First-principles data

When the reaction Al* + 3 F* + 3 HCOOH(g) → Al vacancy + Al(HCOO)3(g) + 3 HF(g) at a top Al atom (originally bonded to 5 F) on α-AlF3(11-20) (1.39 nm² cell) is calculated with HSE06-D3(BJ)//r2SCAN+rVV10 (remark: r2SCAN+rVV10 missed its lab check on which materials etch), the overall reaction energy per atom removed is 3.75 eV.